Simulation summary

bare NiAl (110) substrate, surface Ni atom (bonded to 6 Al and 4 Ni, and to O of the adsorbate; 0.2 Å below the adsorbate-free surface's top heavy atom) beside reacted N2O (split into N2 (on Ni) and O (on Al and Ni)), at a coverage of 1.08/nm²
functional: r²SCAN on r²SCAN+rVV10 geometries
remark: other products may be lower
ground-state Bader charge of Ni: -1.14 e
Bader charge on Ni in the core-hole state, including the charge of the hole: -0.50 e

single Ni atom on unsupported pristine single-layer graphene at 4% equibiaxial tensile strain, at its landing site
functional: r²SCAN+rVV10
Bader charge on the Ni atom: 0.52 e
Ni magnetic moment (Hirshfeld): 0.00 Bohr magnetons
net spin moment: 0 Bohr magnetons
nearest-neighbor Ni–C distance: 2.08 angstrom

clean (010)-oriented NiSi surface (Pnma convention, b shorter than a and c), surface Ni atom (bonded to 4 Si, and to Cl of the adsorbate; 0.2 Å above the adsorbate-free surface's top heavy atom) beside reacted AlMe2Cl (split into CH3AlCl (on Ni and Si) and CH3 (on Si)), at a coverage of 0.89/nm²
functional: r²SCAN on r²SCAN+rVV10 geometries
remark: the thin slab distorts; the surface is metastable, as it has a lower form; other products may be lower
ground-state Bader charge of Ni: -0.30 e
Bader charge on Ni in the core-hole state, including the charge of the hole: 0.06 e